Within PBEsol ΔSCF on r2SCAN+rVV10 geometries, an N atom (in C4H13N2Si; bonded to 2 C and Si; accepting an H bond from O) of the adsorbed product of the step O-H* + SiH(NMe2)3 → O-SiH(NMe2)2* + HNMe2 on Ge(100)-(2×1) with one OH and one H coadsorbed on each dimer in a non-alternating arrangement along the row (0.78 nm⁻² coverage) (remark: not checked against measurements; the product may have lower forms) is found to have a N 1s binding energy shift with respect to N bound to 2 C and one Si in gaseous tris(dimethylamino)silane of -0.28 eV. Within PBEsol ΔSCF on r2SCAN+rVV10 geometries, an F atom (bonded to Nb; F-Nb 1.89 Å; one of 4 alike) of intact adsorbed NbF5 on bare Cu(111) (coverage 1.14 per nm²) (remark: its lab check passed, but had no case like this) is found to have a F 1s BE (vs. E_F, one-point calibration to experiment) of 684.60 eV. Within HSE06 (relaxed in HSE06), an O vacancy holding one H in amorphous In-Sn-Zn oxide (In:Sn:Zn = 4:1:1) (Fermi level at the conduction band minimum, against ½O2 and ½H2) (remark: a learned potential made the glass; not checked against measurements) is found to have a formation energy standard deviation among defect sites, charge +1 of 0.42 eV. Within ωB97X-V, gaseous MoO(CH3O)(acac)2(OH) (acac: acetylacetonate) is found to have a molecular dipole moment of 5.29 D. A Br atom (bonded to 2 Hf of the surface) of reacted Br2 (split into Br (on Hf) and Br (on O)) on clean (-111)-oriented monoclinic HfO2 surface (0.76 nm⁻² coverage) was studied in PBEsol ΔSCF on r2SCAN+rVV10 geometries (remark: its lab check passed, but had no case like this; other products may be lower), where its binding energy E_b of the bromine 3d5/2 level with respect to the vacuum level of the surface without adsorbates (calibrated to one measured line) equals 73.77 eV. Within r2SCAN+rVV10 on rescaled rev-vdW-DF2 geometries, substitutional In at the Mo site 0.1 Å below the Mo/Si-terminated (110) surface of tetragonal MoSi2 (indium relaxes away from the ideal site) (remark: the same calculation in rev-vdW-DF2 missed its lab check on pure metals) is found to have a substitution energy E_sub with InH3 gas minus 3/2 H2 as the In reservoir and solid Mo as the Mo reservoir of -0.36 eV and an E_seg (vs. equivalent site 4.6 Å deep, negative when this site is preferred) of -3.71 eV. SiH3CH3(ads) → SiH2CH3(ads) + H(ads) on acac-precovered (2.6 nm⁻²) Co/Si-terminated CoSi(100) (1.56 nm² cell, acac: acetylacetonate) was studied in optB88-vdW//rev-vdW-DF2 (remark: the same calculation in rev-vdW-DF2 missed its lab check on clean surfaces' barriers; the top lies below the separated reactants or products), where its forward barrier E_a,fwd, referenced to the adsorbed reactant equals 0.14 eV and its E_a of the reverse step, with the products adsorbed apart as the reference equals -0.18 eV. The reaction AsH3(g) → AsH2* + H* (dissociative adsorption; AsH2 goes to the Al rest atom and H to the Al adatom) at an adatom and the nearest rest atom (bare Al and bare Al) on clean AlN(0001)-2×2 with Al adatoms (1.00 nm² cell) was studied in r2SCAN+rVV10 (remark: one fragment hasn't reached its own site; other bonds change too), where its ZPE(product) − ZPE(separated reactants) equals 0.06 eV. An In atom (bonded to 6 O at 2.03 to 2.30 Å) in amorphous ternary oxide containing indium and gallium in a mole ratio of 1 to 1 (quenched sample no. 6, free of defects) was studied in r2SCAN (remark: such values missed their lab check, which had only other elements; a learned potential made the glass), where its ¹¹⁵In C_Q equals -241 MHz and its EFG asymmetry parameter η equals 0.57. An O atom (neighbours Zn at 2.06 Å (which has 6 O), In at 2.10 Å (5 O), Zn at 2.11 Å (5 O), In at 2.37 Å (6 O)) in non-crystalline In–Ga–Zn oxide with [In]:[Ga]:[Zn] = 2:1:3 (no defects, quench #2, broadening = 1 eV, energy calibrated to expt. ZnO peak) was studied in r2SCAN with a full core hole (remark: such values missed their lab check; a learned potential made the glass), where its O K-edge XANES onset energy at σ = 0.25 Mb equals 531.11 eV, its intensity-weighted mean energy of the O K-edge absorption (528–548 eV) equals 538.15 eV, its X-ray absorption peak energy E_p (O K edge, 1st of 2 peaks) equals 534.1 eV and its E_peak (O K-edge XAS, 2nd of 2 peaks) equals 540.1 eV. Within harmonic transition-state theory on r2SCAN+rVV10//rev-vdW-DF2, the reaction CO2* → CO* + O* on Ir(211) precovered with 7.3 CO per nm² (slab cell with a surface area of 1.09 nm²) (remark: the same calculation in rev-vdW-DF2 missed its lab check on clean surfaces' barriers; the layer rearranges into a lower form than its reference; the layer has a lower arrangement that the search missed; the barrier may be too high, as the path starts above the reactants' lowest state; counts from the reactant's rearranged layer) is found to have a log₁₀ of the forward rate constant k_f (s⁻¹) at 200 °C of 3.0, a log₁₀ of the forward rate constant k_f (s⁻¹) at 300 °C of 4.9 and a log₁₀ of the forward rate constant k_f (s⁻¹) at 400 °C of 6.2. Within rev-vdW-DF2, SiF2CH3* → SiFCH3* + F* on Co/Si-terminated CoSi2(110) is found to have a length of the breaking Si-F bond in the transition state of 2.64 Å, a rigid-slab imaginary frequency at the first-order saddle point, given as a positive number of 41 cm-1, a transition-state net Bader charge of the adsorbate of -0.47 e and an E_ZPE(TS) − E_ZPE(IS) of -0.04 eV. Within binary-encounter-Bethe (BEB) theory on G0W0 levels//ωB97X-D3(BJ), gaseous SiF3(SH) (name: trifluoro(sulfanyl)silane) (remark: not checked against measurements) is found to have a Maxwellian EII rate coefficient at kT_e = 2 eV of 8.7e-17 m³/s, a Maxwellian EII rate coefficient at kT_e = 3 eV of 9.1e-16 m³/s, a Maxwellian EII rate coefficient at kT_e = 5 eV of 7.5e-15 m³/s and a Maxwellian EII rate coefficient at kT_e = 10 eV of 4.8e-14 m³/s. A Zn atom (bonded to 4 O; 2.23 Å from the defect) at interstitial H (charge -1; as a hydroxyl; nearest metals Zn at 2.2 Å, Zn at 2.4 Å, Zn at 2.5 Å, Zn at 2.6 Å and Zn at 2.7 Å) in amorphous ternary oxide containing gallium and zinc in a mole ratio of 1 to 2 was studied in HSE06 on r2SCAN geometries (remark: such values missed their lab check; a learned potential made the glass; metals trap two of the electrons, and in HSE06 such forms are almost never as stable as charge +1; includes a lasting rearrangement of the glass), where its C_Q(⁶⁷Zn) equals 21.8 MHz. Within r2SCAN on HSE06 geometries, a nearest-neighbor C_Al–Mg_Al pair in corundum (aluminum oxide) (charge +2, spin 1, about C1 symmetry, nucleus: O with 4 Al at 1.88 to 2.05 Å, 4.47 Å from the atom with the most spin) (remark: in a test radical the isotropic part was over 25% off the all-electron value) is found to have an isotropic ¹⁷O hyperfine constant A_iso of -18.2 MHz and a ¹⁷O anisotropic hfi parameter (A∥ − a)/2 of -17.3 MHz. Within r2SCAN, an O atom (bonded to 3 In and 2 Zn; 3.55 Å from the defect) at interstitial H (charge +1; as a hydroxyl; nearest metals In at 2.3 Å, In at 2.5 Å, In at 2.6 Å, Zn at 2.7 Å and In at 2.8 Å) in amorphous In-Ga-Zn oxide (In:Ga:Zn = 3:2:1) (remark: such values missed their lab check; a learned potential made the glass; the sign means little, as η is near 1) is found to have a ¹⁷O QCC (C_Q) of -1.20 MHz and an EFG asymmetry parameter η of 0.94. Within RPBE//rev-vdW-DF2, the reaction CH2* → CH* + H* on Al/Ru-terminated RuAl(110) (remark: not checked against measurements) is found to have a ΔE of reaction with adsorbates at infinite separation of -0.61 eV. Within DD-r2SCAN, a nearest-neighbor Hf_Ge–N_O pair in alpha-quartz germania (ground-state configuration in each charge state) (remark: the supercell may bias an open shell's anisotropy; not checked against measurements) is found to have a biaxial strain coefficient of the formation energy ((001) plane, tensile strain positive) in charge state +1, Fermi energy at the valence-band maximum of -52 meV/%, a lowest slope of formation energy vs. tensile strain among defect orientations, uniaxial stress along [100], charge +1, Fermi level at the valence band maximum of -74 meV/% and a max ∂E_form/∂ε for [100] uniaxial stress, tension positive, maximum taken over orientations, charge state q = +1, ε_F = VBM of 45 meV/%. A nearest-neighbor C_i–O_i pair in 4H-silicon carbide (P6_3mc, hexagonal) (4H polytype, -2 charge state, C site with 4 Si neighbors at 1.88–1.90 Å) was studied in r2SCAN, where its q_Bader(C) for one atom 2.4 Å from the defect center equals -2.67 e, its Bader charge of one Si atom 2.5 Å from the defect center (lower value of the 2 types at that distance) equals 2.70 e, its Bader charge of one Si atom 2.5 Å from the defect center (higher value of the 2 types at that distance) equals 2.76 e, its q_Bader(C) for one atom 2.6 Å from the defect center equals -2.68 e, its q_Bader(C) for one atom 2.8 Å from the defect center equals -2.73 e and its q_Bader(C) for one atom 3.1 Å from the defect center equals -2.70 e. Within r2SCAN, Mg on In's site next to N on P's site in zinc-blende InP (F-43m) (charge -1, C3v symmetry, local vibrational mode: the 3rd highest of 4, in a phonon gap) (remark: its lab check passed, but had no case like this) is found to have a harmonic ¹⁴N → ¹⁵N isotope shift for the defect N atom of -0.4 cm-1 and a harmonic isotopic frequency shift on replacing ²⁴Mg with ²⁶Mg at the defect's Mg site of -4.0 cm-1. an Ir atom dissolved interstitially in amorphous Ga2O3 (charge +2, Fermi level at the gap centre, ⟨lowest-energy site⟩ averaged over the simulation cells) was studied in HSE06 on r2SCAN geometries (remark: not checked against measurements; a learned potential made the glass; charge or spin leaves the guest in some cells; an electronic state is unsure; the glass settled further in some cells), where its dissolution energy with respect to a free Ir atom equals -5.52 eV. Within HSE06 on r2SCAN geometries, an O atom (bonded to 3 Ga; 2.43 Å from the defect) at an O vacancy with one H 3.2 Å away (charge -1; as H on metal; the missing O was bonded to 3 Ga; the metals nearest to the vacant site are Ga at 1.6 Å, In at 1.8 Å, Ga at 2.1 Å, Ga at 3.1 Å and Ga at 3.4 Å) in amorphous ternary oxide containing indium and gallium in a mole ratio of 1 to 5 (remark: such values missed their lab check; a learned potential made the glass; metals trap two of the electrons, and in HSE06 such forms are almost never as stable as charge +1) is found to have a ¹⁷O QCC (C_Q) of 6.66 MHz. Within r2SCAN+rVV10, polar orthorhombic (Pca21) ZrO2 with Nd on 6.25% of the cation sites and compensating vacancies on 1.56% of the O sites ((001) film at +2% biaxial strain, one quasi-random Zr30Nd2O63 cell, uniform polarization reversal with oxygen crossing the cation planes, through Pbcm) is found to have an average displacement of the anions with respect to the cations of 0.749 Å and a path-averaged Z* per anion of -2.07 e. Within PBEsol on r2SCAN geometries, an extra Mo atom in amorphous Ru46W28N26 (relaxed from the largest voids, mean over sites) (remark: not checked against measurements; a learned potential made the glass; an estimate, as the glass settled further at some sites) is found to have an E_sol (ref. bulk Mo) of 0.06 eV. Within LAK on r2SCAN geometries, a Ga atom (bonded to 4 O; 3.85 Å from the defect) (the lower in coupling of 2 such) at an O vacancy (charge +2; the missing O was bonded to 1 Ga and 3 Zn; nearest metals Ga at 2.1 Å, Zn at 2.7 Å, Zn at 2.8 Å, Zn at 2.9 Å and Ga at 3.2 Å) in amorphous Ga-Zn oxide (Ga:Zn = 1:1) (remark: such values missed their lab check; a learned potential made the glass; includes a lasting rearrangement of the glass) is found to have a nuclear quadrupole coupling constant C_Q of ⁷¹Ga of -16.6 MHz. Within r2SCAN, an In atom (bonded to 6 O; 3.93 Å from the defect) at interstitial H (charge -1; as a hydroxyl; nearest metals Zn at 2.5 Å, Zn at 2.5 Å, Zn at 2.5 Å, Zn at 2.6 Å and Zn at 3.1 Å) in amorphous ternary oxide containing indium and zinc in a mole ratio of 1 to 5 (remark: not checked against measurements; a learned potential made the glass; it may ionize in a larger cell; metals trap two of the electrons, and in HSE06 such forms are almost never as stable as charge +1; without the cell's charged background, about 0.2 eV higher per unit of positive charge; with the core hole its sign may differ) is found to have an initial-state In 1s core-level shift (CLS) from the mean In binding energy in the defect-free film of 0.16 eV and an initial-state chemical shift of the In 1s XPS binding energy from the same atom's defect-free value of 0.15 eV. Within r2SCAN-D4/SMD//B3LYP-D4 with no outer waters, the aqueous conversion of [Bi(C2H3O2)(OH)(H2O)4]⁺ (pentagonal pyramidal, singlet, ligand bound by 1 carboxyl O) to [Bi(C2H3O2)(OH)(H2O)2]⁺ (square pyramidal, singlet, ligand bound by 2 carboxyl O) (balanced by liquid water; ligand, in any protonation state: acetate) (remark: not checked against measurements) is found to have a standard Gibbs energy change (ΔG°, 25 °C) of -5.6 kJ/mol. Within PW6B95-D3(BJ)//ωB97X-D3(BJ), the reactant complex of the gas-phase oxidative addition Ru(acac)2(CO) + CH3CH2I → Ru(C2H5)(acac)2I(CO) (singlet; acac: acetylacetonate) (remark: not checked against measurements) is found to have an enthalpy relative to the separated reactants at 298 K of -71.3 kJ/mol. Within r2SCAN+rVV10, the reaction Ta-N + HCl → Ta-Cl + H-N of one molecule with one Ta-N bond in a-Ta3N5 (for one 1.92 Å Ta–N bond chosen for its low-energy transition state, attacked Ta coordinated by 5 N, leaving N by 3 Ta, Ta–N–Ta angles 104° and 141° to that bond) (remark: a learned potential made the glass; other bonds change too; the molecule falls apart with no barrier; the attacked bond doesn't fully break) is found to have a ZPE correction to the reaction energy (from the gas-phase molecule and pristine glass) of 0.16 eV. B on Si's site next to Si on N's site in beta-Si3N4 (P63/m) (on the N site with 3 Si neighbours at a mean 1.73 Å, net spin 1 μB at charge -1 and 0 μB at charge -2, in a metastable form at charge -2) was studied in DD-r2SCAN (remark: one charge is never the lowest (negative U); the same atoms are lower as another defect; such values missed their lab check), where its lattice relaxation energy in charge state -1, starting from the relaxed structure of charge state -2 equals 0.73 eV, its dimensionless Huang–Rhys coupling constant S for the defect relaxing in charge state -1 from its charge -2 geometry equals 9.3, its effective phonon energy at charge -1, -1/-2 configuration coordinate equals 68 meV, its lattice relaxation energy in charge state -2, starting from the relaxed structure of charge state -1 equals 0.73 eV, its dimensionless Huang–Rhys coupling constant S for the defect relaxing in charge state -2 from its charge -1 geometry equals 9.3 and its effective phonon energy at charge -2, -1/-2 configuration coordinate equals 69 meV. An O atom (bonded to 2 In and 1 Ga at 1.90 to 2.10 Å) in amorphous ternary oxide containing indium and gallium in a mole ratio of 1 to 2 (quenched sample no. 5, free of defects) was studied in r2SCAN (remark: such values missed their lab check; a learned potential made the glass), where its ¹⁷O QCC (C_Q) equals 2.18 MHz and its EFG asymmetry parameter η equals 0.87. Within r2SCAN+rVV10, a single W adatom on monolayer h-BN under 3% of biaxial tension (remark: functionals disagree on its spin) is found to have a d(ad–N), shortest, most stable site of 2.60 Å, a height above the topmost atom of the clean surface at the most stable adsorption site of 2.60 Å, a Bader partial charge at the energetically preferred site of 0.11 e and a magnitude of the adatom's Hirshfeld magnetic moment (spin only) at the lowest-energy site of 5.48 Bohr magnetons.